DFT results

At the hybrid DFT (HSE06) level, CaRh2Al2 (P4/mbm) shows an electronic density of states near the Fermi level (within about 0.2 eV) of 0.229 states/eV per atom.
At the DFT (r2SCAN) level, BaAuBiSe3(010) (P2_1/m) (6.4 Å thick film) (remark: doubtful: it includes the strain energy of another functional's geometry) shows an E_surf of 0.46 J m-2.
According to DFT (r2SCAN), the point defect V_K (q = 0) in ordered K0.4Li0.6I (C2/m) (30-atom simulation cell) has a calculated width of the largest electronic gap close to EF of 4.739 eV and a calculated electronic gap between occupied and empty levels of 0.000 eV.
According to HISS, the point defect v_Ga (q = 0) in V3GaN (Cmcm) (30-atom simulation cell) has an electronic density of states near the Fermi level (within about 0.4 eV) of 0.442 states/eV per atom.
According to rVV10, NbPtS4 (P2/m) has a bulk modulus K of 42 GPa.
According to SevenNet-0 (machine-learned potential), a neutral Sr-on-Ac antisite in SrAc2S2H4 (I4/mmm) (45-atom cell, from the pure elements) has a formation energy of 1.05 eV.
According to hybrid DFT (HSE06), a neutral vanadium-on-strontium antisite defect in SrNi2V2O8 (R-3) (52-atom simulation cell, with respect to the elemental phases) (remark: doubtful: it includes the strain energy of another functional's geometry) has a formation energy of 3.70 eV.
According to DFT-PBEsol, MgCd2Zn2S5(010) (Imm2) (7.9 Å thick film) has an ionisation energy of 6.07 eV.
At the HSE12s level, LaSeO3F(010) (P2_1/m) (3.7 Å thick film) shows an ionisation energy of 7.03 eV.
According to AM05, Ta3Nb5N8 (P-6m2) has an electronic density of states near the Fermi level (within about 0.4 eV) of 0.208 states/eV per atom.
At the DFT-PBEsol level, BaAu3Si (C2/m) shows a cell parameter a of 9.092 Å, a b of 9.105 Å and a lattice parameter c of 5.303 Å.
At the HSE12s level, GaTaO4 (C2/m) shows a calculated minimum direct energy gap of 5.814 eV.